Calculated properties

r²SCAN+D3(BJ) predicts that a 2D sheet of ordered W$_{0.5}$Mo$_{0.5}$Se$_{2}$ [C2/m] (2-layer slab) (remark: doubtful) has a mean electron effective mass of 0.53 m_e. r2SCAN predicts that an orthorhombic CrAs(1 0 0) slab (11.2 Å thick film) (remark: doubtful: it includes the strain energy of another functional's geometry) has a surface energy of 1.65 J/m2. r²SCAN+D3(BJ) gives InSbSTe2 [R3m] a volume of 28.6 Å³/atom. r²SCAN+SOC predicts that the Vac$_{N}^{0}$ defect (site 3 of 3) in ordered Ta$_{0.8}$Nb$_{0.2}$N [P$\bar{6}$m2] (pure-element reservoirs, 40-atom supercell) (remark: doubtful: it includes the strain energy of another functional's geometry) has a formation energy of 5.16 eV.